Calculations on VBr3 in R-3 with r2SCAN+rVV10 (remark: the magnetic order is undecided) yield a net moment of 0.0 μB per atom.
Calculations on YB(0001) in R-3m with DFT-r2SCAN (remark: on (0001), next to Y) yield an energy of H2's fragments side by side in r2SCAN of -2.15 eV.
With DFT-r2SCAN, we obtain for Ti47CoGe48 in Pm a volume of 16 Å³ per atom.
With G0W0 from r2SCAN, before the exciton, we obtain for H2SiCO in P4/m a theoretical band gap by G0W0, before the exciton of 7.16 eV.
With r2SCAN, against HSE06's band edges, we obtain for P_S in SrCuMgGaS4 in P31 a defect's donor level, below the conduction-band bottom of 2.62 eV, a defect's acceptor level, above the valence-band top of 1.15 eV, a defect's deepest level, from the nearer band edge of 1.15 eV, a peak energy of the acceptor's emission of 1.62 eV and a defect's classical barrier to capture of 1.81 eV.
Calculations on KCu2GeSe4 in I-42m with r2SCAN+rVV10 yield a volume of 23 Å³ per atom.
With DFT-r2SCAN, we obtain for La4FeGa3O12 in P-1 a shear modulus of 87 GPa and a Young's modulus of 225 GPa.
With DFT-r2SCAN, we obtain for V4Ni12Cu3Ga in P21/m (remark: the magnetic order is undecided) a largest atomic moment of 0.31 μB, a magnetisation of 0.00 T, a size of the spin polarisation at Fermi level of 0.00 % and a lead of parallel spins over the best other order of -1 meV per magnetic atom.
Calculations on BaZr6Pb in Cmcm with DFT-r2SCAN yield a net moment of 0.0 μB per atom.
With DFT-r2SCAN, we obtain for Ge3SiO8 in C2/m a density of 5.81 g/cm³, an energy above competing phases of 50 meV/atom and a cohesive energy of 5.32 eV/atom.
Calculations on Ta3B2C2 in P-6m2 with DFT-r2SCAN yield a volume of 10 Å³ per atom.
With r2SCAN+U, we obtain for Mg13Mn17O48 in P-1 a net moment of 0.6 μB per atom.